Computed values

crystal & space group & method & enthalpy of formation [eV per atom] \\
\hline
rhombohedral Li$_{4}$CaZnSn$_{2}$ & R$\bar{3}$m & GGA-PBE & -0.36 \\